Calculated properties

crystal	symmetry	system	theory	remark	result
Gd-doped polar orthorhombic HfO2 (Pca2₁) with Gd on 6.25% of cation sites and charge-compensating vacancies on 1.56% of O sites	-	clamped to the polar phase's (111) plane at -2% biaxial strain, in its own lowest orientation, one quasi-random Hf30Gd2O63 cell	r²SCAN	not checked against measurements	energy relative to the polar orthorhombic Pca2_1 film -0.6 meV per formula unit
amorphous InGaZnO_x (In/Ga/Zn molar ratio 3/2/1)	-	In atom (bonded to 5 O and 1 H; to 6 O without the defect; 2.15 Å from the defect) at an O vacancy holding one H (charge +1; as H on metal; the missing O was bonded to 4 In; nearest metals In at 2.0 Å, In at 2.2 Å, In at 2.2 Å, In at 2.3 Å and Ga at 3.3 Å)	LAK on r2SCAN geometries	such values missed their lab check, which had only other elements; a learned potential made the glass	C_Q(¹¹⁵In) 270 MHz
amorphous indium-gallium oxide (1:5 In:Ga)	-	O atom (bonded to 3 Ga at 1.84 to 1.98 Å), defect-free, quenched sample 7	r²SCAN	such values missed their lab check; a learned potential made the glass	¹⁷O quadrupole coupling constant (C_Q) 5.00 MHz; asymmetry parameter η of the electric field gradient tensor 0.20
a free-standing (101) film of 8 cation layers cut from polar orthorhombic (Pca21) ZrO2	-	polar axis c, with 3 NH3 taken up on each face per 37 Å² cell	r2SCAN on r2SCAN+rVV10 geometries	not checked against measurements; it may have no barrier to the lower form; sensitive to the arrangement of H; only metastable	vacuum level step across the film (positive-polarization side minus negative-polarization side) -1.20 eV
adsorbed RhF4 on RhAl(110) (mixed Al/Rh termination, C precoverage 7.9 nm⁻²)	-	1.01 nm² cell	rev-vdW-DF2	the surface itself rearranges; the layer rearranges into a lower form than its reference; the layer has a lower arrangement that the search missed; may include a further rebuilding of the surface; the layer is metastable	net adsorbate charge (Bader partitioning of the electron density) -2.44 e; ΔWF on adsorption 0.46 eV; highest harmonic vibrational frequency of the adsorbate 486 cm⁻¹
pristine Pt(111)	-	ordered monolayer of the phosphonic acid C2H7O3P (R-PO(OH)2 → RPO3H* + ½ H2, R = ethyl)	BEEF-vdW on rev-vdW-DF2 geometries	not checked against measurements; a small difference, which magnifies errors; at one density or more, includes a rearrangement of the surface	energy change per molecule added on taking the packing density from 4.28 to 5.00 per nm² (negative if energy is released) 0.2 eV
bare Mo(110)	-	surface Mo atom (bonded to 10 Mo, and to N of the adsorbate; 0.2 Å above the adsorbate-free surface's top heavy atom; one of 3 alike) beside intact adsorbed Zr(NEtMe)4, coverage 0.65 per nm²	r2SCAN+rVV10	-	minimum Mo–Mo bond length 2.72 Å; longest Mo–Mo bond 3.20 Å; d(Mo–N_ads) 2.32 Å
SiCl2* → SiCl* + Cl* on C-precovered, Si-terminated Mo3Si(110) (8.9 C/nm²)	-	1.35 nm² cell	harmonic transition-state theory on RPBE//rev-vdW-DF2	the surface itself rearranges; the layer rearranges into a higher form than its reference, and a lower one may exist; the saddle has no imaginary mode on a rigid slab; may include a further rebuilding of the surface	log10 of the site-normalized backward rate constant in s⁻¹ at unit coverages, 300 °C 6.1
(101) surface of α-cristobalite SiO2 with 4.9 Q³ silanols/nm²	-	band of the Si-O stretch of OH bonded to Hf and Si (one mode per cell) at the reacting site after the step O-HfCl3* + HCOOH → O-HfCl2(O2CH)* + HCl (earlier: HfCl4 binds at O-H and loses Cl as HCl), 1.6 nm² cell	r2SCAN+rVV10	the product may have lower forms	mean bond length ⟨r⟩ of the stretching bonds 1.679 Å; axial component of the bond's Cartesian interatomic force constant 18.3 eV/Å²
bare Ni(111)	-	ordered monolayer of the carboxylic acid C13H26O2 (R-COOH → RCOO* + ½ H2, R = dodecyl), 4.81 molecules per nm², 1 per cell	r2SCAN+rVV10 on rev-vdW-DF2 geometries	this kind of calculation missed its lab check; such changes were mostly too negative	Φ_coated − Φ_uncoated -1.41 eV
zinc(II) oxide	-	defect pair of Li incorporated on the Zn sublattice and Li incorporated on the Zn sublattice, charge -1, spin 1/2, about C1 symmetry, nucleus: Zn with 4 O at 1.94 to 1.99 Å, 1.99 Å from the atom with the most spin	PBEsol on HSE06 geometries	the isotropic part lacks core polarization	isotropic part of the zinc-67 hyperfine coupling -15.8 MHz; axial component (A∥ − A_iso)/2 of the ⁶⁷Zn hyperfine tensor 2.91 MHz
gaseous Pt(vtms)(CO)2	-	name: dicarbonyl(vinyltrimethylsilane)platinum	ωB97X-D3(BJ)	-	zero-point energy 4.690 eV
adsorbate-free AlN(10-10)	-	ordered monolayer of C6H6O (R-OH → RO* + H*, R = phenyl, H* on a surface anion), 4.32 molecules per nm², 2 per cell	rev-vdW-DF2	this kind of calculation missed its lab check; such changes were mostly too negative	coating-induced work function change Δφ from the vacuum level shift under flat-band conditions -0.42 eV
orthorhombic molybdenum mononitride	Pnma	Cd diffusion via vacancies, on Mo's site, paired with a vacancy of Mo, axes b < c < a, rich limits set by the pure elements or spontaneous vacancies, ignoring other compounds	PBEsol on r2SCAN geometries	the same calculation in r2SCAN missed its lab check; the perfect host can distort, which makes this less sure; a structure wasn't relaxed in its final electronic state; diffusion in real samples may be far faster	activation energy for diffusion including vacancy formation in the molybdenum-rich limit 3.85 eV; activation energy for diffusion including vacancy formation in the nitrogen-rich limit 2.78 eV
oxygen vacancy (V_O) in the vicinity of the Al2SiO5/GaN(0001) interface	-	2.4 Å into the amorphous Al2SiO5 from interface 1, the Ga face, (0001), of GaN against Al2SiO5, total charge 0, reaction: Si-Si + H2 → Si-H + H-Si	r²SCAN	one path at one site in one model; not checked against measurements	energy of the transition state with respect to the neutral site plus free H2 1.64 eV; final-state energy relative to the isolated neutral site and gas-phase H2 -0.85 eV
H-covered 3C-SiC(001)-2×1	-	reaction H* + H* → H2(g) (recombinative desorption) at the two atoms of one dimer (Si-H and Si-H), 1.52 nm² cell	transition-state theory on RPBE//r2SCAN+rVV10	r2SCAN+rVV10 missed its lab check on barriers; a higher saddle may lie on the way; other bonds change too	log10 of the rate constant in s⁻¹ at 1100 °C 1.8; log10 of the rate constant in s⁻¹ at 1350 °C 3.7; log10 of the rate constant in s⁻¹ at 1600 °C 5.0